First-principles data

HSE06 run on a Ge dangling bond (backed by two Ge and one O) near the interface of SiO2 on Ge(001), 0.6 Å into the Ge from interface 1, total charge 0, reaction: Ge• + NH3 → Ge-NH2 + H (remark: one path at one site in one model; the bonds that change differ from those named; the released atom ends up bonded, not free; not checked against measurements) finished: transition-state energy relative to the isolated neutral dangling bond and gas-phase NH3 = 1.84 eV, energy of the final state with respect to the neutral dangling bond plus free NH3 = 1.49 eV
r2SCAN run on silicon dangling bond back-bonded to three oxygen atoms near the interface of SiO2 with Si(001), 3.1 Å into the amorphous SiO2 from interface 1, total charge 0, reaction: Si• + NH3 → Si-NH2 + H (remark: one path at one site in one model; the bonds that change differ from those named; not checked against measurements) finished: transition-state energy relative to the isolated neutral dangling bond and gas-phase NH3 = -0.15 eV
HISS run on Ge dangling bond backed by two Si and one Ge near the interface of SiO2 on relaxed Si0.75Ge0.25(001), 0.9 Å into the Si0.75Ge0.25 from interface 1, total charge 0, reaction: Ge• + NH3 → Ge-NH2 + H (remark: one path at one site in one model; the bonds that change differ from those named; the released atom ends up bonded, not free; not checked against measurements) finished: transition-state energy relative to the isolated neutral dangling bond and gas-phase NH3 = 1.36 eV, energy of the final state with respect to the neutral dangling bond plus free NH3 = 1.24 eV